First-principles data

compound; system; functional; remark; result
bare ruthenium (0001) substrate; band of the symmetric C-H stretch of CH3 bonded to C (2 modes per cell) at the reacting site after the step ZnEt2 → ZnEt* + Et*, 1.0 nm² supercell; r²SCAN+rVV10; "not checked against measurements; the product may have lower forms"; infrared intensity (per cell, field normal to the surface) 13 km/mol
amorphous SiO₂ slab bearing 4.1 OH per square nanometer of surface; "band of the O-H stretch of hydrogen-bonded OH bonded to Si (the higher in wavenumber of 2 such; one mode per cell) at the reacting site before the step O-H* + Si(nPr)(OMe)3 → O-Si(OMe)3* + C3H8, 1.5 nm² supercell"; GGA-PBEsol; "not checked against measurements; one small patch, and a learned potential made the glass; rough, from few k-points"; infrared intensity (per cell, summed over both in-plane directions) 650 km/mol